Within LAK on r2SCAN geometries, an O atom (bonded to 1 In, 1 Ga and 2 Zn; 3.60 Å from the defect) at an O vacancy (charge 0; the missing O was bonded to 1 In, 2 Ga and 1 Zn; nearest metals In at 1.7 Å, Ga at 2.0 Å, Zn at 2.1 Å, Ga at 2.2 Å and In at 3.7 Å) in amorphous oxide with a metal composition of In:Ga:Zn = 3:1:2 (remark: such values missed their lab check; a learned potential made the glass; it may ionize in a larger cell) is found to have a quadrupole coupling C_Q of ¹⁷O of -2.09 MHz. the reaction Ru(PhEt)(chd)* → Ru(cyclo[C(CHCH3)CHCHCHCHCH])(chd)* + H* on Ru(0001) precovered with 7.5 NH per nm² (1.59 nm² cell, PhEt: ethylbenzene, chd: 1,3-cyclohexadiene) was studied in r2SCAN+rVV10//rev-vdW-DF2 (remark: the same calculation in rev-vdW-DF2 missed its lab check on clean surfaces' barriers; any barrier to entering the layer is left out), where its energy of the transition state relative to the gas-phase reactant equals -0.96 eV. The etch step (*N)SiF3 + H2O(g) → *NH + SiF3(OH)(g) (H2O breaking the last Si-N back bond; once the site has reacted with 2 HF; the site also has a dative bond to *NH2) on Si3N4 (amorphous, surface NH2: 4.3 nm⁻², surface NH: 4.3 nm⁻²) (at the Si that starts bonded to F at 1.61, F at 1.61, F at 1.63, N at 1.73 and N at 2.15 Å, whose 1.73 Å bond breaks, 1.16 nm² cell) was studied in HSE06-D3(BJ)//r2SCAN+rVV10 (remark: r2SCAN+rVV10 missed its lab check on barriers; its edge-sharing tetrahedra may be unusually reactive; one patch of a glass that a learned potential made; one site of one small amorphous model; the surface is metastable, as it has a lower form), where its activation barrier (from the adsorbed state) equals 1.24 eV, its transition-state energy (relative to the separated reactants) equals 0.83 eV and its reverse barrier (from the adsorbed products) equals 1.56 eV. B-substituted 4H-SiC (P63mc, 2.08% of Si atoms replaced, dopant density 1.0×10²¹ cm⁻³) (periodic array of neutral dopants, site beside 4 C (hexagonal), at the undoped r2SCAN lattice, site symmetry 3m, no spin-orbit coupling) was studied in HSE06 on r2SCAN geometries (remark: this method missed its lab check; another form is close in energy, and other methods may prefer it), where its optical effective mass (undoped host with as many holes in rigid bands) equals 1.03 m_e and its unscreened plasma energy (undoped host with as many holes in rigid bands) equals 1.16 eV.